DFT results

P21/c Ba3As14(010) on R-3m KErTe2(10-14); r2SCAN+rVV10; W_sep 0.460 J/m2; shortest film–substrate distance 2.77 Å; interface dipole barrier 0.276 eV
Ga(010) bonded to La2O3(0001); r2SCAN+rVV10; interface distance d_int 1.79 Å
Pt3Ge2(001) [Pnma] on top of PbS(111) [Fm-3m]; r2SCAN+rVV10; shortest film–substrate distance 2.22 Å; interface dipole barrier 1.05 eV
Bi3Se4(0001) [R-3m] on top of PdCu3(100) [Pm-3m], fit 2; r2SCAN+rVV10; W_sep 1.62 J/m2; shortest film–substrate distance 2.36 Å; ΔΦ (Bi3Se4 relative to PdCu3) 0.00158 eV